DFT results

With GGA-PBEsol, we obtain for BeZnS₂ [P4̄m2, tetragonal] an average electron effective mass of 0.41 m_0.

Calculations on Na₂Ni₃Se₄ [Fmmm, orthorhombic] with HSE06 hybrid DFT yield an average electron effective mass of 0.53 m_0.

With r2SCAN meta-GGA, we obtain for Na2HfF6 [P-31m] an average electron effective mass of 0.58 m_0.

With r2SCAN+D3(BJ)-ATM, we obtain for BaLu₂S₄ [Fd3̄m, cubic] an average electron effective mass of 0.52 m_0.

Calculations on Na₃AgBr₃I [Pm3̄m, cubic] with GGA-PBEsol yield an average electron effective mass of 0.26 m_0.

Calculations on Y3CuO6 [P-1] with BLYP yield an average electron effective mass of 2.02 m_0.

With AM05, we obtain for Na2LaScSeS3 [Pm] (remark: doubtful) an average electron effective mass of 0.66 m_0.

With r2SCAN meta-GGA, we obtain for NaAlS2 [R-3m] an average electron effective mass of 0.42 m_0.

Calculations on CuCdAlS3 [Cm] with HSE06 hybrid DFT yield an average electron effective mass of 0.22 m_0.

Calculations on Mg2CuInSe4 [I-42m] with TASK yield an average electron effective mass of 0.23 m_0.

Calculations on RbTaOI₄ [C2, monoclinic] with MVS yield an average electron effective mass of 1.51 m_0.

With r2SCAN meta-GGA, we obtain for Li2NbSbO6 [R-3] an average electron effective mass of 0.76 m_0.